First-principles data

| compound | space group | system | method | remark | result |
|---|---|---|---|---|---|
| hydroxylated alpha-phase Al2O3 (0001) with 15.3 × 10¹⁴ bridging OH groups per cm² | - | B atom (bonded to 3 C, and to O of the surface) of intact adsorbed BMe3, θ = 0.73 nm⁻² | PBEsol ΔSCF on r2SCAN+rVV10 geometries | its lab check passed, but had no case like this | EB(B 1s) (adsorbate-free surface E_vac = 0, calibrated to one experimental line) 193.71 eV |
| bare Cu(111) surface | - | reaction [CH3S]* + Ru(tmm)(CO)3 → [CH3S]Ru(tmm)(CO)2* + CO (Ru(tmm)(CO)3 = tricarbonyl(trimethylenemethane)ruthenium) at a full inhibitor layer of methanethiol (bound by MeSH → CH3S* + ½ H2; 6.1 per nm²), less one molecule per cell,, lateral cell area: 1.48 nm² | r2SCAN+rVV10 | not checked against measurements | reaction energy from the separated reactants to the adsorbed products -0.25 eV |
| GaNi2Sc | #225 | cell and coordinates from the r²SCAN meta-GGA | HSE06 + Boltzmann transport with a constant mean free path | the same calculation in r2SCAN missed its lab check | low-field ordinary Hall constant at 295 K (positive if hole-like) 0.959 ×10⁻¹⁰ m³/C |
| the reaction Ru(PhEt)* → Ru* + PhEt* on Ru(0001) | - | PhEt: ethylbenzene | harmonic transition-state theory on rev-vdW-DF2 | this method missed its lab check on barriers; DFT didn't follow the whole path | base-10 logarithm of the forward reaction rate constant in s⁻¹ at 200 °C 4.3; base-10 logarithm of the forward reaction rate constant in s⁻¹ at 300 °C 5.5; base-10 logarithm of the forward reaction rate constant in s⁻¹ at 400 °C 6.4; log10 of the reverse rate coefficient in s⁻¹ per surface site at 300 °C, for unit coverages of the reacting species 2.0 |
| gas-phase dissociative electron attachment e⁻ + PH2(NHtBu) → PH2 + NHtBu⁻ | - | - | ωB97M-V//ωB97X-D3(BJ) | not checked against measurements | 0 K thermochemical limit for the reaction 2.36 eV |
| amorphous indium-zinc oxide (1:1 In:Zn) | - | Zn atom (bonded to 4 O; 3.53 Å from the defect) at an O vacancy holding two H (charge +2; as one H on metal and a hydroxyl; the missing O was bonded to 2 In and 1 Zn; nearest metals Zn at 1.9 Å, In at 2.0 Å, In at 2.3 Å, In at 3.2 Å and In at 3.4 Å) | LAK on r2SCAN geometries | such values missed their lab check; a learned potential made the glass | C_Q (e²qQ/h) of ⁶⁷Zn -30.7 MHz |
| Σ5 (310)[001] symmetric tilt grain boundary of Cu3Au-type Al3Sc with substitutional Cl on Sc sites | - | 0.95 at/nm² of solute | r²SCAN | not checked against measurements | E_seg (best site, relative to the matching site in bulk Al3Sc, negative if bound) -1.96 eV |
| oxygen vacancy near the SiO2/Si(001) interface | - | 1.3 Å into the amorphous SiO2 from interface 1, total charge +1, reaction: Si-H-Si → Si-Si + H on a nearby anion | r²SCAN | one path at one site in one model; the products have a lower arrangement; not checked against measurements | activation energy for the reverse reaction, Ea,r 1.44 eV; energy of reaction (final minus initial state) 0.85 eV |
| a free-standing (110) film of 7 cation layers cut from monoclinic (P21/c) ZrO2 | - | bare | HSE06 on r2SCAN+rVV10 geometries | not checked against measurements | γ_surf (mean of both faces) 1.6 J m⁻²; relative energy with the bulk monoclinic (P21/c) phase set to zero 535.9 meV per cation; vacuum-level difference ΔE_vac between the two sides (absolute value) 0.06 eV |
| ε-InAu3 | - | (010)-oriented top face, current direction [100], single-crystalline, specularity p = 0, a axis shorter than b | r2SCAN + a Boltzmann size-effect model | not checked against measurements; its bulk resistivity comes from a calculation that missed its lab check | 295 K resistivity of a square nanowire, 5 nm × 5 nm cross-section 26.7 μΩ cm; 295 K resistivity of a square nanowire, 10 nm × 10 nm cross-section 17.5 μΩ cm; 295 K resistivity of a square nanowire, 20 nm × 20 nm cross-section 13.0 μΩ cm |
| Si(100)-2×1 surface saturated with H–Si–Si–OH dimers, all oriented the same way within a row | - | N atom (in C12H33HfN4; bonded to 2 C and Hf; accepting an H bond from O; one of 3 alike) of reacted Hf(NEtMe)4 (turned into C12H33HfN4 (with H from the slab, on O)), θ = 0.42 nm⁻² | PBEsol ΔSCF on r2SCAN+rVV10 geometries | not checked against measurements; other products may be lower | N 1s core-level shift relative to N bonded to 2 C and one Hf in gas-phase Hf(NEtMe)4 -0.68 eV |
| A-type lanthana | - | lanthanum-vacancy-assisted migration of lanthanum-site zirconium, path: the lowest for long-range travel within one plane, charge -2 | PBEsol | a rival form or path lies close; not checked against measurements | pressure derivative of the migration barrier, dE_m/dP 9.6 Å³; strain derivative of the migration barrier for biaxial strain in the (001) plane (tensile positive) 3 meV/%; minimum strain derivative of the migration barrier over orientations, uniaxial stress along [100] (tensile strain positive) -27 meV/%; (∂Em/∂ε)_max over orientations, uniaxial stress along [100], tension positive 14 meV/% |
| gas-phase reaction Nb(CH3O)5 → Nb(CH3O)4 + CH3O | - | - | a collision-limit estimate on PBE0-D3(BJ) with Lindemann falloff | not checked against measurements | log10 of an upper bound on the rate constant in s⁻¹ at 300 °C, in 100 Pa of N2 -12.9 |
| wurtzite GaN with Mg on 6.25% of the cation sites and compensating vacancies on 2.08% of the N sites | - | fully relaxed, single Ga45Mg3N47 SQS, single domain | r²SCAN | not checked against measurements | elastic stiffness coefficient c11 (Voigt notation) 326 GPa; elastic stiffness coefficient c12 (Voigt notation) 124 GPa; elastic stiffness coefficient c13 (Voigt notation) 92 GPa; elastic stiffness coefficient c33 (Voigt notation) 362 GPa; elastic stiffness coefficient c44 (Voigt notation) 88 GPa |
| (0001)-oriented wurtzite AlN between shorted (110)-oriented silver electrodes | - | idealized single-domain stack with sharp interfaces, film of 8 cation planes, its in-plane lattice imposed on cubic close-packed Ag | r2SCAN+rVV10 | this method missed its lab check; the electrode is strained by up to 7.0%; an electrode reconstructed; includes any change in the interface's bonding | ΔφBn on switching P from pointing toward the electrode to pointing away from it 1.41 eV; n-type Schottky barrier shift for P away from the electrode relative to P toward it, rescaled to a thick ferroelectric layer 1.50 eV; effective screening length of the electrodes 0.049 Å |
| α-cristobalite SiO2(101) with 4.9 Q3 silanols (single Si-OH) per nm² | - | reaction O-HfI3* + H2O → O-HfI2(OH)* + HI (co-reactant's ligand exchange; following O-H* + HfI4 → O-HfI3* + HI; the grafted Hf is bonded to one O and one OH of the surface), 1.63 nm² slab cell | transition-state theory on RPBE//r2SCAN+rVV10 | r2SCAN+rVV10 missed its lab check on barriers; the products lie above the transition state | log rate (base 10, s⁻¹ per free site) with the gas at 1 Torr as the initial state, at 200 °C 1.4; log rate (base 10, s⁻¹ per free site) with the gas at 1 Torr as the initial state, at 300 °C 1.6; log rate (base 10, s⁻¹ per free site) with the gas at 1 Torr as the initial state, at 400 °C 1.8; log k (base 10, s⁻¹) referenced to the adsorbed state, T = 100 °C 2.3; log k (base 10, s⁻¹) referenced to the adsorbed state, T = 200 °C 4.6; log k (base 10, s⁻¹) referenced to the adsorbed state, T = 300 °C 6.1 |
| AlFI* → AlF* + I* on Al/Rh-terminated RhAl(110) | - | - | harmonic transition-state theory on optB88-vdW//rev-vdW-DF2 | the same calculation in rev-vdW-DF2 missed its lab check on barriers; a pose with a barely broken bond is lower; DFT didn't follow the whole path | base-10 logarithm of the forward reaction rate constant in s⁻¹ at 200 °C 11.9; base-10 logarithm of the forward reaction rate constant in s⁻¹ at 300 °C 11.9; base-10 logarithm of the forward reaction rate constant in s⁻¹ at 400 °C 12.0 |
| isolated system of one neutral zinc atom and one neutral tin atom | - | lowest state found, V(r)/(Z_1Z_2e²/4πε_0r) | scalar-relativistic r2SCAN | not checked against measurements | screening function at an interatomic distance of 0.7 Å 0.0225; screening function at an interatomic distance of 0.8 Å 0.0159; screening function at an interatomic distance of 0.9 Å 0.0113; screening function at an interatomic distance of 1 Å 0.00781; screening function at an interatomic distance of 1.1 Å 0.00535; screening function at an interatomic distance of 1.2 Å 0.00368 |
| amorphous indium gallium zinc oxide with an atomic ratio of In:Ga:Zn = 2:1:1 | - | Ga atom (bonded to 4 O; 2.78 Å from the defect) at an O vacancy holding one H (charge +1; as H on metal; the missing O was bonded to 2 In and 1 Ga; nearest metals In at 2.1 Å, In at 2.1 Å, Ga at 2.8 Å, Zn at 3.7 Å and Ga at 3.9 Å) | HSE06 on r2SCAN geometries | such values missed their lab check; a learned potential made the glass; includes a lasting rearrangement of the glass | C_Q (e²qQ/h) of ⁷¹Ga -14.1 MHz |
| MoP | P-6m2 | free-standing 0.48 nm diameter [2-1-10] nanowire, 4 atoms per repeat, as Mo2P2 | PBEsol on rescaled r2SCAN geometries | not checked against measurements | formation energy per atom relative to the parent bulk crystal at 0 K 1.849 eV atom⁻¹; effective surface energy γ_eff at 0 K (excess energy per nominal area) 2.48 J m⁻² |
| amorphous InGaZnO4 of low density (5.24 g/cm³) | - | In atom (neighbours O at 2.05, 2.05, 2.10 and 2.10 Å; nearest metal Zn at 3.24 Å; 3.48 Å from the defect) at interstitial H (charge 0; as H on metal; nearest metals In at 2.3 Å, Ga at 3.1 Å, In at 3.1 Å, Zn at 3.2 Å and In at 3.2 Å) | r²SCAN | a learned potential made the glass; this method's Ga and In couplings were 30 to 70% too small in two measured radicals; the isotropic part lacks core polarization; this form is never the stable one in HSE06 | isotropic hyperfine parameter a for In-115 -24.0 MHz; smallest-magnitude principal value of the ¹¹⁵In hyperfine tensor -23.4 MHz; ¹¹⁵In HFCC (intermediate-magnitude principal component) -23.9 MHz; principal value of A(¹¹⁵In) with the largest magnitude -24.6 MHz |
| adsorbed SiI on Si-terminated tetragonal WSi2(112) | - | - | rev-vdW-DF2 | this method missed its lab check | formation energy taking SiH4(g), HI(g) and H2(g) as reference states -1.26 eV |
| Ga2O3 | C2/m | (100) surface, β-gallia-type structure, axes b < c < a, β = 104°, 17.9 Å slab, relaxed in the 1×1 cell, cut between atomic planes 1.83 Å apart, with O outermost on both sides, for the Ga atom 0.27 Å below the outermost atom | r²SCAN | - | z − z_bulk (z along the outward surface normal) -0.11 Å; in-plane displacement from the bulk position 0.07 Å; QTAIM atomic charge 1.96 e; shortest gallium-oxygen distance 1.897 Å |
| β-Si3N4(0001) with surface densities of 6.0 NH2/nm² and 6.0 NH/nm² | - | etch step (*N)Si(OH)3 + HF(g) → *NH + SiF(OH)3(g) (HF breaking the last Si-N back bond; once the site has reacted with 2 H2O), lateral cell area of 1.50 nm² | transition-state theory on rev-vdW-DF2//r2SCAN+rVV10 | r2SCAN+rVV10 missed its lab check on barriers; a higher saddle may lie on the way; a lower path may exist | lg(r/s⁻¹) per free surface site at 250 °C, starting from the gas at a pressure of 1 Torr -2.3; lg(r/s⁻¹) per free surface site at 600 °C, starting from the gas at a pressure of 1 Torr -0.4; common logarithm of the elementary-step rate constant in s⁻¹ at 25 °C, referenced to the adsorbed state -10.9; common logarithm of the elementary-step rate constant in s⁻¹ at 250 °C, referenced to the adsorbed state -0.6; common logarithm of the elementary-step rate constant in s⁻¹ at 600 °C, referenced to the adsorbed state 4.8 |